Calculated properties

1. SnGeSi$_2$O$_8$ (C2), under biaxial strain of -1.2% in the (100) plane: rigid-ion Morse (force field) atomic volume 19.0 Å³ per atom
2. LiIn$_2$ (P$\bar{3}$m1): PET-OMat-S (machine-learned potential) atomic volume 23.5 Å³ per atom
3. Ir$_2$Ni$_2$SiGe$_3$ (Pm), at a pressure of 4 GPa: DFT-PBEsol atomic volume 13.7 Å³ per atom
4. BeGeSb2 (R3m): DFT-PBEsol atomic volume 25.1 Å³ per atom
5. Ga$_3$AlAsP$_2$Sb (Pmm2): DFT-PBEsol atomic volume 22.7 Å³ per atom
6. Ga$_4$AlPAs$_4$ (Cm), under biaxial strain of +2.25% in the (001) plane: DFT-PBEsol atomic volume 22.8 Å³ per atom
7. HfTi$_3$O$_8$ (Cm), under biaxial strain of -1% in the (100) plane: DFT-PBE atomic volume 12.7 Å³ per atom
8. Ga3B3N4P2 (P3m1), at 6 GPa: rev-vdW-DF2 atomic volume 10.8 Å³ per atom